Computed values

According to PBEsol+DMFT, La4Co2Zn2Cd [P2/m] has a highest long-lived on-site d-electron moment in the paramagnetic (PM) phase of 0.264 μ_B, a largest instantaneous d-shell magnetic moment of 1.455 μ_B and a m*/m_band of 1.252.

According to DFT-PBEsol, the (11-20) face of Ti3Ru4Zn [R-3m] (8.6 Å film) has a surface energy γ of 2.61 J/m2.

According to DFT-PBEsol, Ca3Sn [P63/m] has a c33 of 68.83 GPa, a c44 of 25.24 GPa, an isotropic Poisson ratio (VRH) of 0.213, a polycrystalline P-wave velocity of 4.018 km/s, a transverse acoustic velocity v_T in polycrystalline form of 2.426 km/s and a θ_D^el of 255.7 K.

At the HSEsol+SOC level, the (100) surface of Ta3WMo2 [Cmmm] (4.6 Å film) shows a WF of 4.87 eV.

According to mBEEF, a (100) film of La2Rh2Bi (about 8 Å thick (on the ordered crystal's own axes)) has a calculated energy band gap of 0.00 eV.

At the DFT-PBEsol level, Au substituting for Ni (site 1 of 5) in CrFeNi14 [P4/mmm] (1 in 28) shows a density of electronic states g(E) within roughly 0.4 eV on either side of the Fermi level of 1.402 states/eV per atom, a spin polarization near the Fermi level of -24.55 %, a total magnetization of the cell of 19.66 μ_B and a maximum spin magnetic moment on a single atom of 2.838 μ_B.

At the SevenNet-0 (machine-learned potential) level, B1 NpSb shows an E_f of -0.19 eV per atom.

According to GFN1-xTB (tight binding), carbon-site boron (site 6 of 6) in ordered Ge1.5Si2.5C3 [P1] (1 in 12) has a density of electronic states g(E) within roughly 0.4 eV on either side of the Fermi level of 0.032 states/eV per atom.

According to DFT-r2SCAN, gallium-site mercury in Ag2GaBSe4 [I-4] (1 in 4) has a substitution energy of 1.89 eV.

According to DFT-PBEsol, Zr3Fe2Cu [P4/mmm] has a V/N of 15.8 Å³ per atom.

According to DFT-r2SCAN, MgAs2O6 [P-31m] has a V/N of 9.9 Å³ per atom.

At the BEEF-vdW level, silicon-site platinum in AlB2-type YSi2 (1 in 16) shows a density of electronic states g(E) within roughly 0.4 eV on either side of the Fermi level of 0.424 states/eV per atom.